1. amorphous phase of In-Ga-Zn-O with 2:1:3 cation stoichiometry, O atom (bonded to 1 In, 1 Ga and 1 Zn at 1.85 to 2.09 Å), melt-quench model no. 4, without defects: r2SCAN with semicore states (remark: such values missed their lab check; a learned potential made the glass) quadrupole coupling C_Q of ¹⁷O -5.77 MHz
2. vacuum-separated HfO2 (010) slab containing 6 cation planes and constructed from the non-centrosymmetric orthorhombic structure (space group Pca2_1), top and bottom surfaces each with 2 adsorbed H2O per 26 Å² cell, polar direction c: r2SCAN+rVV10 (remark: not checked against measurements; the bare film is only metastable; sensitive to the arrangement of H) change in ionisation energy from the bare film (from the bulk band edge, mean of both faces) -0.59 eV
3. rock-salt MgO, vacant Mg site neighboring Na incorporated on the Mg sublattice, charge +1, spin 2, about C2v symmetry, nucleus: O with 5 Mg at 2.12 to 2.23 Å, 2.91 Å from the atom with the most spin, mean of 2 alike: DD-PBE0 on HSE06 geometries isotropic ¹⁷O hyperfine coupling a -12.7 MHz, axial ¹⁷O hyperfine coupling b (A∥ = a + 2b) -30.3 MHz, quadrupole coupling eQVzz/h of ¹⁷O -15.5 MHz, net spin on the atom (in its Voronoi cell) 0.825 electrons
4. amorphous InGaZnO4 surface model (OH coverage = 6.9 nm⁻²), band of the Ga-O stretch of OH bonded to Ga (one mode per cell) at the reacting site after the step O-SiH2(NHtBu)* + H2O → O-SiH2(OH)* + tBuNH2 (earlier: SiH2(NHtBu)2 binds at O-H and loses NHtBu as tBuNH2), in-plane cell area of 1.2 nm²: rev-vdW-DF2 (remark: not checked against measurements; one small patch, and a learned potential made the glass; the product may have lower forms) infrared intensity (per cell, field normal to the surface) 6.9 km/mol
5. amorphous Ru54Si36O10, melt-quenched: GGA-PBEsol (remark: its elements have begun to separate, so it may depend on the cell's size; a learned potential made the glass) shortest distance from O to the nearest O 2.27 Å, shortest distance from O to the nearest Si 1.60 Å, shortest distance from O to the nearest Ru 2.00 Å, shortest distance from Si to the nearest Si 2.37 Å, shortest distance from Si to the nearest Ru 2.22 Å, shortest distance from Ru to the nearest Ru 2.27 Å
6. amorphous Ga-Zn oxide (Ga:Zn = 5:1), Zn atom (bonded to 5 O; 3.65 Å from the defect) at interstitial H (charge +1; as a hydroxyl; nearest metals Ga at 2.4 Å, Ga at 2.5 Å, Ga at 2.9 Å, Ga at 3.0 Å and Ga at 3.0 Å): LAK on r2SCAN geometries (remark: such values missed their lab check; a learned potential made the glass) quadrupole coupling C_Q of ⁶⁷Zn -11.3 MHz
7. amorphous phase of In-Ga-Zn-O with 2:3:1 cation stoichiometry, In atom (bonded to 6 O at 2.14 to 2.23 Å), melt-quench model no. 6, without defects: LAK on r2SCAN geometries (remark: such values missed their lab check, which had only other elements; a learned potential made the glass) quadrupole coupling C_Q of ¹¹⁵In -154 MHz
8. bare β-Ga2O3 (010) surface, surface Ga atom (bonded to 3 O, and to O of the adsorbate; 0.2 Å below the adsorbate-free surface's top heavy atom) beside intact adsorbed MoO2Cl2, surface coverage 0.73 nm⁻²: r2SCAN+rVV10 (remark: the surface is metastable, as it has a lower form; at best metastable, as a reacted form is lower) shortest bond length Ga-O 1.76 Å, longest bond length Ga-O 1.89 Å, bond length Ga-O (to the adsorbate) 1.89 Å
9. the first transition state in the aqueous cleavage of the Si-O bond of Si(CH3)2-O in the ring Si(CH3)2O(SiH2O) (a cluster model of a low-k organosilicate) by F⁻, 3 further explicit waters, etchant at 1 mol/L, associative path; at this point: Si-F forms: ωB97M-V/SMD//B3LYP-D4 Si-O Wiberg bond order (bond to the leaving group) 0.62, intrinsic atomic orbital charge on the central Si 1.68 e, intrinsic atomic orbital charge on the leaving O -1.06 e, Si-F Wiberg bond order (forming bond) 0.08
10. gas-phase ligand-exchange reaction WH3Cl3 + BH3 → WH4Cl2 + BH2Cl: collision-limit rate theory on PBE0-D3(BJ)//ωB97X-D3(BJ) (remark: not checked against measurements; no saddle was found, and the real rate may be far lower; the path was sought to a higher form of the product, so it may be slower) log10 of an upper bound on the rate constant in cm³ molecule⁻¹ s⁻¹ (100 °C, high-pressure limit) -9.5, log10 of an upper bound on the rate constant in cm³ molecule⁻¹ s⁻¹ (200 °C, high-pressure limit) -9.3, log10 of an upper bound on the rate constant in cm³ molecule⁻¹ s⁻¹ (300 °C, high-pressure limit) -9.3, log10 of an upper bound on the rate constant in cm³ molecule⁻¹ s⁻¹ (400 °C, high-pressure limit) -9.2
11. amorphous phase of In-Ga-Zn-O with 2:1:1 cation stoichiometry, Zn atom (bonded to 4 O; 3.03 Å from the defect) at an O vacancy with one H 2.9 Å away (charge -1; as H on metal; the missing O was bonded to 2 In, 1 Ga and 1 Zn; the metals nearest to the vacant site are Ga at 1.6 Å, In at 1.9 Å, Zn at 2.3 Å, In at 2.3 Å and Zn at 3.0 Å): r²SCAN (remark: not checked against measurements; a learned potential made the glass; it may ionize in a larger cell; metals trap two of the electrons, and in HSE06 such forms are almost never as stable as charge +1; without the cell's charged background, about 0.2 eV higher per unit of positive charge; with the core hole its sign may differ) initial-state Zn 1s binding-energy shift (relative to its element's mean in the defect-free film) 0.30 eV, initial-state Zn 1s binding-energy shift (relative to the same atom without the defect) -0.09 eV
12. SnSiSeTe monolayer of the SnS structure type whose top side carries Si and Te and whose bottom side carries Sn and Se, coherent P → −P switching at fixed lattice parameters, s the all-atom path length: r2SCAN+rVV10 (remark: not checked against measurements) polar displacement of the metals along the armchair axis at s = 0.7 Å -0.16 Å, polar displacement of the metals along the armchair axis at s = 0.87 Å -0.29 Å, polar displacement of the metals along the armchair axis at s = 1.03 Å -0.39 Å
13. the aqueous conversion of [Hf(C6H4NO2)(OH)(H2O)5]²⁺ (dodecahedral, singlet, ligand bound by 1 carboxyl O and 1 ring N) to [Hf(C6H4NO2)(OH)(H2O)4]²⁺ (pentagonal bipyramidal, singlet, ligand bound by 1 carboxyl O and 1 ring N), balanced by liquid water; ligand, in any protonation state: picolinate: ωB97M-V/SMD//B3LYP-D4 with 12 explicit outer waters and a learned potential's vibrations (remark: not checked against measurements; unsure by about 10 kJ/mol) standard Gibbs energy change at 25 °C 9.0 kJ/mol
14. interstitial Y atom in a-SiC:H with 42% H, EF halfway between the valence and conduction band edges: HSE06 on r2SCAN geometries (remark: not checked against measurements; the glass is a bond-switching model) most stable charge state 1 e
15. indium zinc oxide (amorphous, 1 In per 3 Zn), O atom (bonded to 1 In and 2 Zn; to 2 In and 2 Zn without the defect; 3.93 Å from the defect) at an O vacancy holding one H (charge -1; as H on metal; the missing O was bonded to 1 In and 3 Zn; nearest metals Zn at 1.3 Å, In at 2.0 Å, Zn at 2.1 Å, Zn at 2.3 Å and Zn at 3.1 Å): HSE06 on r2SCAN geometries (remark: such values missed their lab check; a learned potential made the glass; it may ionize in a larger cell; metals trap two of the electrons, and in HSE06 such forms are almost never as stable as charge +1) quadrupole coupling C_Q of ¹⁷O 3.78 MHz
16. the reaction MoCl4(g) + 10/3 SiH3N(CH3)2(g) → MoSi2(s) + 4/3 SiCl3N(CH3)2(g) + 2 CH3NCH2(g) + 6 H2(g): RPBE//rev-vdW-DF2 (remark: this method missed its lab check, putting depositions too far uphill) electronic reaction energy -1.42 eV, reaction free energy with each gas at 1 bar (200 °C) -4.37 eV, reaction free energy with each gas at 1 bar (300 °C) -4.88 eV, reaction free energy with each gas at 1 bar (400 °C) -5.41 eV
17. As-on-Al substitution close to the Al2O3/In0.5Ga0.5As(001) interface, In0.5Ga0.5As cation-terminated, 2.1 Å into the amorphous Al2O3 from interface 1, the upper cation-terminated (001) face of In0.5Ga0.5As against Al2O3, at a site bonded to 6 O: r²SCAN (remark: one site in one model; includes a wider rearrangement of the stack; not converged with the cell's size; the same calculation in HSE06 missed its lab check) effective correlation energy U (charge +1) -1.43 eV
18. ferroelectric o-phase (Pca21) HfO2 (111) layer between two grounded Ru (0001) contacts, 6 cation planes thick, hcp Ru strained to fit the film, abrupt single-domain model, polarization counted from cubic fluorite, with 1/2 O added for each outermost cation at its top interface, polarized toward the top interface: PBEsol on r2SCAN+rVV10 geometries (remark: the same calculation in HSE06 missed its lab check) electron barrier (interface that the polarization points away from) 1.93 eV, electron barrier (interface that the polarization points toward) 2.44 eV, hole barrier (interface that the polarization points away from) 2.49 eV, hole barrier (interface that the polarization points toward) 1.99 eV
19. CuAu-I ordered InGaAs2, Ir incorporated on the Ga sublattice, atomically ordered alloy, global-minimum geometry for each charge state q: r²SCAN (remark: not checked against measurements) lowest principal value of the elastic dipole (positive if it expands the crystal) (charge +1, Fermi level at the valence band top) -3.9 eV, middle principal value of the elastic dipole (positive if it expands the crystal) (charge +1, Fermi level at the valence band top) -2.2 eV, highest principal value of the elastic dipole (positive if it expands the crystal) (charge +1, Fermi level at the valence band top) 3.7 eV
20. hydroxylated (001)-oriented monoclinic ZrO2 surface with 7.5 × 10¹⁴ bridging OH/cm², band of the O-H stretch of OH bonded to two Zr (3 modes per cell) at the reacting site before the step O-H* + MoO2Cl2 → O-MoO2Cl* + HCl, in-plane cell area of 1.1 nm²: rev-vdW-DF2 (remark: not checked against measurements) infrared intensity (per cell, field normal to the surface) 29 km/mol
21. ring opening of adsorbed cyclo[C(CH3)(NCH3)N(CH3)Si] to SiC(CH3)(NCH3)2* on Ni(111): harmonic transition-state theory on rev-vdW-DF2 (remark: this method missed its lab check on barriers; a bond is so stretched that an adsorbate may be little more than its pieces; probably too high; only an estimate, as no saddle converged; further bonds break past the saddle) log10 of the forward rate constant in s⁻¹ (200 °C) 0.1, log10 of the forward rate constant in s⁻¹ (300 °C) 2.4, log10 of the forward rate constant in s⁻¹ (400 °C) 3.9
22. cubic SrTiO3 (space group Pm-3m), Ge on Ti's site: DD-RSH-CAM distance from the Ge atom to its nearest neighbour, O (charge 0) 1.92 Å, displacement of the Ge atom from the lattice site (charge 0) 0.00 Å
23. Ir(111) (clean), band of the bend of CH bonded to two C and Ir (the 2nd highest in wavenumber of 5 such; one mode per cell) at the reacting site after the step RuCp2 → Ru(C5H5)* + C5H5*, in-plane cell area of 1.0 nm²: r2SCAN+rVV10 (remark: not checked against measurements; the product may have lower forms) infrared intensity (per cell, field normal to the surface) 0.0 km/mol
24. 2H-AlN, vacant Al site neighboring Zr incorporated on the Al sublattice, charge 0, spin 1, about Cs symmetry, nucleus: N with 2 Al at 1.81 Å and 1 Zr at 1.95 Å, 3.31 Å from the atom with the most spin: HSE principal ¹⁴N hyperfine value (smallest in size) 1.34 MHz, principal ¹⁴N hyperfine value (middle in size) 1.69 MHz, principal ¹⁴N hyperfine value (largest in size) 4.38 MHz, core-polarization part of the isotropic ¹⁴N hyperfine coupling -1.01 MHz